DFT results

Formula; Symmetry; Case; Theory; Result
InSc2YN4(100) surface; I-4m2; film 6.9 angstroms in thickness; PBEsol; E_surf 1.09 J/m²
Cu3Au-type MnNi3(111) surface; -; film 8.1 angstroms in thickness; PW91; WF 4.55 eV